Computed values

At the DFT code (r2SCAN) level, 4H-SiC, doped with 10^19.9 cm⁻³ Al, grown at 2000 °C with anion share 0.7 shows a log10 of the holes per cm³ of 19.25, a log10 of the compensating charge per cm³ of 15.17 and a supersaturation of -0.521 eV.

At the VASP (PBEsol with hybrid band edges) level, WS2, doped with 10^20.7 cm⁻³ Nb, grown at 1100 °C with anion share 0.8 shows a log10 of the holes per cm³ of 20.70, an acceptor level of 0.186 eV, a log10 of the solubility per cm³ of 20.50 and a supersaturation of 0.140 eV.

At the VASP (PBEsol with hybrid band edges) level, Na-doped SnSe (10^19.95 cm⁻³) grown at 300 °C with an anion share of 0.98 shows a log10 of the holes per cm³ of 19.95, an acceptor level of 0.00163 eV, a log10 of the compensating charge per cm³ of 15.88 and a supersaturation of 0.151 eV.